Calculated properties

Q: What does HSE06 give for the (010) surface of RbKC2 [Pnma] (5.7 Å film)?
A: The IP is 4.03 eV.

Q: What does r2SCAN+D3(BJ) give for a free-standing 2D crystal of HfZr2S6 [#162] (thickness of 2 layers)?
A: The IP is 6.74 eV.

Task: estimate the HSEsol result for the (001) Hg3ZrSe2Br6 surface [#14] (20.3 Å thick film).
Answer: IP 6.69 eV

Q: What does r2SCAN give for a free-standing 2D crystal of Hf2Zr3Se7Te3 [#8] (1 ML)?
A: The IP is 5.17 eV.

Task: estimate the PBEsol result for the (100) Ga5As3Sb2 surface [#119] (8.3 Å thick film).
Answer: IP 4.64 eV

Task: estimate the HISS result for the (11-20) GaAl2N2P surface [#156] (10.0 Å thick film).
Answer: IP 5.14 eV

Task: estimate the PBEsol result for the (010) KLiBr2 surface [#63] (14.5 Å thick film).
Answer: IP 6.64 eV

Task: estimate the r2SCAN result for the (001) TlFeBr4 surface [#52] (15.2 Å thick film) (remark: not the ground state).
Answer: IP 7.10 eV

Q: What does PBEsol give for the (11-20) YScCu2O4 surface [#164] (8.4 Å thick film)?
A: The IP is 3.91 eV.

Task: estimate the HISS result for the (11-20) HgZnSeTe surface [#156] (8.6 Å thick film).
Answer: IP 6.01 eV

Q: What does TASK give for the (110) Al2SbBi surface [#122] (8.8 Å thick film)?
A: The IP is 4.84 eV.

Task: estimate the MS0 result for a free-standing 2D crystal of InSb3S6 [#11] (1 ML).
Answer: IP 5.83 eV

Task: estimate the BLYP result for a (001) film of SrS (about 15 Å thick, with Pb for the outermost Sr).
Answer: IP 4.36 eV

Task: estimate the PBEsol result for the (11-20) BaPdO3 surface [#186] (8.5 Å thick film).
Answer: IP 4.95 eV

Task: estimate the HISS result for a free-standing 2D crystal of CaFAt.
Answer: IP 6.62 eV

Task: estimate the PBEsol+D3(BJ) result for the (110) cubic elpasolite Cs2KInCl6 surface (11.5 Å thick film).
Answer: IP 6.45 eV

Q: What does AM05 give for the (010) MgHgS2 surface [#33] (8.1 Å thick film)?
A: The IP is 6.10 eV.

Task: estimate the optPBE-vdW result for a sheet of Hf2TiS4Se2.
Answer: IP 5.97 eV

Q: What does LDA give for the (100) CrAsTe surface [#29] (6.3 Å thick film)?
A: The IP is 5.10 eV.

Task: estimate the HSE06 result for the (001) Bi2SO6 surface [#15] (15.6 Å thick film).
Answer: IP 6.63 eV

Task: estimate the rev-vdW-DF2 result for a free-standing 2D crystal of ScGeBiTe4 [#160] (1 ML) (remark: doubtful).
Answer: IP 5.90 eV

Q: What does HISS+SOC give for a free-standing 2D crystal of CdSbI [#11] (1 ML)?
A: The IP is 5.77 eV.

Q: What does PBEsol give for the (11-20) KLiS surface [#194] (10.4 Å thick film)?
A: The IP is 4.32 eV.

Q: What does mTASK give for the (001) InAs surface [#136] (6.5 Å thick film)?
A: The IP is 4.93 eV.
When InAs (F-43m) is measured, the ionisation energy is 5.3 eV (photoemission threshold).

Task: estimate the HSE06 result for the (11-20) CdInAsS surface [#160] (10.6 Å thick film).
Answer: IP 5.74 eV

Q: What does r2SCAN give for the (110) half-Heusler HfRhAs surface (12.7 Å thick film)?
A: The IP is 3.89 eV.

Task: estimate the PBEsol result for the (100) In2Ga2S3Se3 surface [#5] (9.5 Å thick film).
Answer: IP 5.79 eV

Q: What does HISS give for the (010) surface of OsBiSe [P21/c] (12.8 Å film)?
A: The IP is 4.92 eV.

Task: estimate the sX-LDA result for the (100) HgS surface [#59] (8.4 Å thick film).
Answer: IP 6.40 eV
Measurements on HgS (phase not stated) find an ionisation energy of 5.9 eV (photoelectric threshold).

Q: What does PBEsol give for the (110) RbScO2 surface [#122] (10.5 Å thick film)?
A: The IP is 4.34 eV.

Q: What does r2SCAN give for a free-standing 2D crystal of HfSeTe?
A: The IP is 5.01 eV.

Task: estimate the r2SCAN result for a free-standing 2D crystal of HfTiSSe3.
Answer: IP 5.71 eV